Calculated properties

## YCuSn2 (Cmcm)
DFT-r2SCAN results
E_form: -0.4 eV per atom